Computed values

zirconium titanate, (110) slab, film thickness ca. 7 Å, Miller indices {100} referred to the underlying tetragonal lattice | HSEsol | EA: 4.4 eV
Mg2CdO3 in Cc, (010) facet, d_slab = 15.1 Å | r2SCAN+D3(BJ)-ATM | EA: 3.5 eV
KZrF5 in Immm, (100) facet, d_slab = 10.4 Å | DFT-PBEsol | EA: 2.1 eV
InAl2As2Sb in I-4m2, (100) facet, d_slab = 10.6 Å | HSE03 | EA: 4.2 eV
Al2BAs3 in I-4m2, (100) facet, d_slab = 7.5 Å | hybrid DFT (HSE06) | EA: 4.4 eV
CsLiSnCl6 in P312, (11-20) facet, d_slab = 13.0 Å | DFT-PBEsol | EA: 4.9 eV
SnHg3Se4 in Pmn21, (010) facet, d_slab = 15.0 Å | DFT-PBEsol | EA: 4.0 eV
dithallium carbonate in C2/m, (001) facet, d_slab = 12.8 Å | DFT-PBEsol | EA: 2.8 eV
Ge in P42/mnm, (001) surface, 10.0 Å film, hydrogen-capped | DFT-PBEsol | EA: 3.7 eV
CaMg2PBi in P3m1, (11-20) surface, 8.9 Å film | optPBE-vdW | EA: 3.6 eV
bismuth selenide bromide in P3m1, nanosheet, 2-layer stack | TPSS (remark: doubtful) | EA: 4.5 eV
Ga2SSeTe in Cc, (010) facet, d_slab = 6.9 Å | sX-LDA | EA: 4.5 eV